First-principles data

Within r2SCAN meta-GGA, EuY3V4O16 (europium yttrium vanadium oxide) (space group C222) is found to have a mean Bader basin volume (Eu) of 14.3 Å³, a mean Bader basin volume (Y) of 12.0 Å³, a mean Bader basin volume (V) of 7.4 Å³ and a mean Bader basin volume (O) of 15.2 Å³.

Within r2SCAN+rVV10, C20H24N6NiO4 (space group P-1) is found to have a mean Bader basin volume (N) of 11.4 Å³, a mean Bader basin volume (H) of 5.9 Å³, a mean Bader basin volume (Ni) of 13.4 Å³, a mean Bader basin volume (C) of 9.7 Å³ and a mean Bader basin volume (O) of 16.3 Å³.

C16H16Cl4N2O6U (space group P-1) was studied in r2SCAN+rVV10, where its mean Bader basin volume (N) equals 14.0 Å³, its mean Bader basin volume (H) equals 4.7 Å³, its mean Bader basin volume (U) equals 16.1 Å³, its mean Bader basin volume (C) equals 10.2 Å³, its mean Bader basin volume (O) equals 16.4 Å³ and its mean Bader basin volume (Cl) equals 33.4 Å³.

Within r2SCAN meta-GGA, Ca2Zn4AlSi3 (calcium zinc aluminum silicide) (space group P-4m2) is found to have a mean Bader basin volume (Ca) of 13.8 Å³, a mean Bader basin volume (Zn) of 17.6 Å³, a mean Bader basin volume (Al) of 13.3 Å³ and a mean Bader basin volume (Si) of 22.9 Å³.

C12H8N4O14Pr2 (space group C2/c) was studied in r2SCAN+rVV10, where its mean Bader basin volume (Pr) equals 16.7 Å³, its mean Bader basin volume (C) equals 7.2 Å³, its mean Bader basin volume (O) equals 16.6 Å³, its mean Bader basin volume (N) equals 14.6 Å³ and its mean Bader basin volume (H) equals 3.0 Å³.

Li3CeY2S6 (lithium cerium yttrium sulfide) (space group C2/m) was studied in r2SCAN meta-GGA, where its mean Bader basin volume (Li) equals 4.0 Å³, its mean Bader basin volume (Ce) equals 19.6 Å³, its mean Bader basin volume (Y) equals 14.2 Å³ and its mean Bader basin volume (S) equals 32.3 Å³.

Within r2SCAN+rVV10, TlCaTaS4 (thallium calcium tantalum sulfide) (space group P2_1/m) is found to have a mean Bader basin volume (Tl) of 31.2 Å³, a mean Bader basin volume (Ca) of 14.0 Å³, a mean Bader basin volume (Ta) of 13.9 Å³ and a mean Bader basin volume (S) of 32.2 Å³.

LiBaScBr6 (lithium barium scandium bromide) (space group P-31c) was studied in r2SCAN+rVV10, where its mean Bader basin volume (Li) equals 3.8 Å³, its mean Bader basin volume (Ba) equals 28.7 Å³, its mean Bader basin volume (Sc) equals 10.4 Å³ and its mean Bader basin volume (Br) equals 40.2 Å³.

Within r2SCAN meta-GGA, Sr2InRh3O8 (strontium indium rhodium oxide) (space group R3m) is found to have a mean Bader basin volume (Sr) of 18.7 Å³, a mean Bader basin volume (In) of 12.8 Å³, a mean Bader basin volume (Rh) of 12.8 Å³ and a mean Bader basin volume (O) of 13.7 Å³.

TlAg3HfTe4 (space group P-43m) was studied in r2SCAN+rVV10, where its mean Bader basin volume (Tl) equals 36.3 Å³, its mean Bader basin volume (Ag) equals 26.8 Å³, its mean Bader basin volume (Hf) equals 16.7 Å³ and its mean Bader basin volume (Te) equals 43.8 Å³.

Within r2SCAN meta-GGA, RbInZrF6 (rubidium indium zirconium fluoride) (space group P-31c) is found to have a mean Bader basin volume (Rb) of 26.8 Å³, a mean Bader basin volume (In) of 30.6 Å³, a mean Bader basin volume (Zr) of 9.8 Å³ and a mean Bader basin volume (F) of 16.3 Å³.

Cs2SrPu3O12 (cesium strontium plutonium oxide) (space group P-1) was studied in r2SCAN+U, where its mean Bader basin volume (Cs) equals 35.3 Å³, its mean Bader basin volume (Sr) equals 17.2 Å³, its mean Bader basin volume (Pu) equals 13.6 Å³ and its mean Bader basin volume (O) equals 15.3 Å³.

Within r2SCAN meta-GGA, Ca2Ir2Al (space group C2/c) is found to have a mean Bader basin volume (Ca) of 13.8 Å³, a mean Bader basin volume (Ir) of 33.4 Å³ and a mean Bader basin volume (Al) of 9.7 Å³.

Ag3RhF6 (silver rhodium fluoride) (space group C2/m) was studied in r2SCAN meta-GGA, where its mean Bader basin volume (Ag) equals 18.0 Å³, its mean Bader basin volume (Rh) equals 11.7 Å³ and its mean Bader basin volume (F) equals 12.0 Å³.

Within r2SCAN+rVV10, CsTi2Br9 (cesium titanium bromide) (space group P2/c) is found to have a mean Bader basin volume (Cs) of 37.1 Å³, a mean Bader basin volume (Ti) of 9.2 Å³ and a mean Bader basin volume (Br) of 35.0 Å³.

Within r2SCAN meta-GGA, KCa4(BO3)3 (space group Ama2) is found to have a mean Bader basin volume (K) of 16.9 Å³, a mean Bader basin volume (Ca) of 11.3 Å³, a mean Bader basin volume (B) of 1.6 Å³ and a mean Bader basin volume (O) of 14.6 Å³.